First-principles data

r2SCAN with HSE06's shift gives melt-quenched amorphous Hf–Al–Zr–O (24.3 at.% Hf, 8.3 at.% Al, 2.1 at.% Zr and 65.3 at.% O) (remark: a learned potential made the glass) a calculated optical gap E$_{opt}$ from Tauc extrapolation of 5.52 eV and a refractive index at a wavelength of 633 nm of 2.031.
r2SCAN with HSE06's shift predicts that melt-quenched amorphous Si–O–N (36.9 at.% Si, 41.6 at.% O and 21.5 at.% N) (remark: a learned potential made the glass) has a calculated optical gap E$_{opt}$ from Tauc extrapolation of 5.25 eV and a refractive index at a wavelength of 633 nm of 1.644.
r2SCAN+rVV10 predicts that melt-quenched amorphous PSe (atomic ratio P:Se = 13:87) (remark: a learned potential made the glass) has a mass density ρ$_{m}$ of 4.009 g/cm3, a Young's modulus of 12.6 GPa, an average number of nearest neighbors per atom of 2.13, an average bond length d$_{avg}$ of 2.331 angstrom and an energy of formation of 0.0792 eV/atom.
r2SCAN+rVV10 gives melt-quenched amorphous Ta–Ba–O (19 at.% Ta, 16.8 at.% Ba and 64.2 at.% O) (remark: a learned potential made the glass) a mass density ρ$_{m}$ of 6.632 g/cm3, a Young's modulus of 51.0 GPa, a ⟨CN_cation⟩ of 6.53, an average bond length d$_{avg}$ of 2.425 angstrom and an energy of formation of -3.22 eV/atom.
r2SCAN with HSE06's shift predicts that melt-quenched amorphous SbTeSeS (atomic ratio Sb:Te:Se:S = 48:27:15:10) (remark: a learned potential made the glass) has a refractive index at a wavelength of 1550 nm of 4.566.
r2SCAN predicts that melt-quenched amorphous Al–Mg–O (31.6 at.% Al, 10.5 at.% Mg and 57.9 at.% O) (remark: a learned potential made the glass) has a static relative permittivity of 8.20.
r2SCAN+rVV10 gives amorphous Si70Mg30 oxynitride with 60% N (remark: a learned potential made the glass) a mass density ρ$_{m}$ of 2.896 g/cm3, a Young's modulus of 169 GPa, a ⟨CN_cation⟩ of 4.23, an average bond length d$_{avg}$ of 1.839 angstrom and an energy of formation of -1.83 eV/atom.
r2SCAN+rVV10 predicts that melt-quenched amorphous Hf–Si–Zr–O (19.3 at.% Hf, 7.3 at.% Si, 6.7 at.% Zr and 66.7 at.% O) (remark: a learned potential made the glass) has a mass density ρ$_{m}$ of 7.106 g/cm3, a Young's modulus of 136 GPa, a ⟨CN_cation⟩ of 5.87, an average bond length d$_{avg}$ of 2.038 angstrom and an energy of formation of -3.53 eV/atom.
r2SCAN+rVV10 gives melt-quenched amorphous GeSbS (atomic ratio Ge:Sb:S = 13:51:36) (remark: a learned potential made the glass) a mass density ρ$_{m}$ of 4.829 g/cm3, a Young's modulus of 27.9 GPa, an average number of nearest neighbors per atom of 2.85, an average bond length d$_{avg}$ of 2.616 angstrom and an energy of formation of -0.0630 eV/atom.
r2SCAN predicts that melt-quenched amorphous Zn–Sn–Ga–In–O (17.2 at.% Zn, 12.7 at.% Sn, 9 at.% Ga, 2 at.% In and 59.1 at.% O) (remark: a learned potential made the glass) has a static relative permittivity of 14.4.
r2SCAN with HSE06's shift predicts that melt-quenched amorphous GaSbSeS (atomic ratio Ga:Sb:Se:S = 29:18:29:24) (remark: a learned potential made the glass) has a refractive index at a wavelength of 1550 nm of 2.957.
r2SCAN gives melt-quenched amorphous Zr–Ge–Te–O (25.7 at.% Zr, 1.7 at.% Ge, 6 at.% Te and 66.7 at.% O) (remark: a learned potential made the glass) a static relative permittivity of 20.9.
r2SCAN with HSE06's shift gives melt-quenched amorphous GeSeS (atomic ratio Ge:Se:S = 5:16:79) (remark: a learned potential made the glass; this method failed a lab check: Tauc gap, between like materials) a calculated optical gap E$_{opt}$ from Tauc extrapolation of 2.24 eV.
r2SCAN+rVV10 gives melt-quenched amorphous Si–Ca–O (23.1 at.% Si, 15.4 at.% Ca and 61.5 at.% O) (remark: a learned potential made the glass) a mass density ρ$_{m}$ of 2.747 g/cm3, a Young's modulus of 68.1 GPa, a ⟨CN_cation⟩ of 4.87, an average bond length d$_{avg}$ of 2.017 angstrom and an energy of formation of -3.16 eV/atom.
r2SCAN with HSE06's shift gives melt-quenched amorphous GeSiSbTe (atomic ratio Ge:Si:Sb:Te = 11:13:25:51) (remark: a learned potential made the glass) a refractive index at a wavelength of 1550 nm of 4.411.
r2SCAN+rVV10 gives melt-quenched amorphous Hf–Al–Zr–O (18.3 at.% Hf, 11.3 at.% Al, 5.6 at.% Zr and 64.8 at.% O) (remark: a learned potential made the glass) a mass density ρ$_{m}$ of 7.107 g/cm3, a Young's modulus of 145 GPa, a ⟨CN_cation⟩ of 5.82, an average bond length d$_{avg}$ of 2.035 angstrom and an energy of formation of -3.56 eV/atom.
r2SCAN predicts that melt-quenched amorphous Ta–Hf–Ti–O (21.4 at.% Ta, 6 at.% Hf, 2.4 at.% Ti and 70.2 at.% O) (remark: a learned potential made the glass) has a static relative permittivity of 17.2.
r2SCAN gives melt-quenched amorphous Al–Hf–La–O (16.7 at.% Al, 14.1 at.% Hf, 6.3 at.% La and 62.8 at.% O) (remark: a learned potential made the glass) a static relative permittivity of 14.8.
r2SCAN+rVV10 gives amorphous In40Zn32Sn28 oxide (remark: a learned potential made the glass) a mass density ρ$_{m}$ of 6.455 g/cm3, a Young's modulus of 109 GPa, a ⟨CN_cation⟩ of 5.29, an average bond length d$_{avg}$ of 2.088 angstrom and an energy of formation of -1.72 eV/atom.
r2SCAN+rVV10 predicts that melt-quenched amorphous In–Si–Zn–O (24.8 at.% In, 11.4 at.% Si, 1.9 at.% Zn and 61.9 at.% O) (remark: a learned potential made the glass) has a mass density ρ$_{m}$ of 5.546 g/cm3, a Young's modulus of 97.2 GPa, a ⟨CN_cation⟩ of 5.05, an average bond length d$_{avg}$ of 2.023 angstrom and an energy of formation of -2.18 eV/atom.
r2SCAN gives melt-quenched amorphous La–Si–Hf–Al–O (22.6 at.% La, 6.4 at.% Si, 5.3 at.% Hf, 3.4 at.% Al and 62.3 at.% O) (remark: a learned potential made the glass) a static relative permittivity of 19.5.
r2SCAN with HSE06's shift predicts that melt-quenched amorphous La–Y–Al–O (21.6 at.% La, 9.6 at.% Y, 8.8 at.% Al and 60 at.% O) (remark: a learned potential made the glass) has a calculated optical gap E$_{opt}$ from Tauc extrapolation of 5.27 eV and a refractive index at a wavelength of 633 nm of 1.978.
r2SCAN with HSE06's shift predicts that amorphous Zr88Hf12 oxynitride with 16% N (remark: a learned potential made the glass) has a calculated optical gap E$_{opt}$ from Tauc extrapolation of 3.83 eV and a refractive index at a wavelength of 633 nm of 2.343.
a learned potential gives amorphous Al50La37Si8Ti5 oxide a ρ$_{mass}$ of 4.373 g/cm3, a number density of atoms of 71.42 atoms/nm³ and a ⟨CN_cation⟩ of 5.34.
r2SCAN predicts that melt-quenched amorphous Zn–Sn–In–O (26.5 at.% Zn, 12.8 at.% Sn, 3.4 at.% In and 57.3 at.% O) (remark: a learned potential made the glass) has a static relative permittivity of 13.7.
r2SCAN+rVV10 gives melt-quenched amorphous Sn–Ge–Zn–O (21.7 at.% Sn, 9.3 at.% Ge, 3.4 at.% Zn and 65.5 at.% O) (remark: a learned potential made the glass) a mass density ρ$_{m}$ of 5.979 g/cm3, a Young's modulus of 106 GPa, a ⟨CN_cation⟩ of 5.37, an average bond length d$_{avg}$ of 2.002 angstrom and an energy of formation of -1.70 eV/atom.
r2SCAN+rVV10 predicts that melt-quenched amorphous Ta–Zr–Hf–O (12.2 at.% Ta, 11.9 at.% Zr, 7.2 at.% Hf and 68.7 at.% O) (remark: a learned potential made the glass) has a mass density ρ$_{m}$ of 7.321 g/cm3, a Young's modulus of 116 GPa, a ⟨CN_cation⟩ of 6.20, an average bond length d$_{avg}$ of 2.066 angstrom and an energy of formation of -3.40 eV/atom.
r2SCAN+rVV10 predicts that amorphous Si77Al23 oxynitride with 20% N (remark: a learned potential made the glass) has a mass density ρ$_{m}$ of 2.576 g/cm3, a Young's modulus of 110 GPa, a ⟨CN_cation⟩ of 4.06, an average bond length d$_{avg}$ of 1.686 angstrom and an energy of formation of -2.55 eV/atom.
r2SCAN with HSE06's shift gives melt-quenched amorphous Hf–Al–Si–O (18.9 at.% Hf, 10.5 at.% Al, 5.6 at.% Si and 64.9 at.% O) (remark: a learned potential made the glass) a calculated optical gap E$_{opt}$ from Tauc extrapolation of 5.67 eV and a refractive index at a wavelength of 633 nm of 1.883.
r2SCAN predicts that amorphous Si72K28 oxide (remark: a learned potential made the glass) has a static relative permittivity of 5.15.
r2SCAN+rVV10 gives melt-quenched amorphous Al–Si–La–Ca–O–N (16.8 at.% Al, 9.8 at.% Si, 9.4 at.% La, 4.9 at.% Ca, 49 at.% O and 10 at.% N) (remark: a learned potential made the glass) a mass density ρ$_{m}$ of 3.948 g/cm3, a Young's modulus of 105 GPa, a ⟨CN_cation⟩ of 4.99, an average bond length d$_{avg}$ of 2.097 angstrom and an energy of formation of -2.98 eV/atom.
r2SCAN+rVV10 predicts that melt-quenched amorphous Nb–La–Zr–O (12.2 at.% Nb, 10.6 at.% La, 10.2 at.% Zr and 66.9 at.% O) (remark: a learned potential made the glass) has a mass density ρ$_{m}$ of 5.413 g/cm3, a Young's modulus of 86.1 GPa, a ⟨CN_cation⟩ of 6.46, an average bond length d$_{avg}$ of 2.224 angstrom and an energy of formation of -3.41 eV/atom.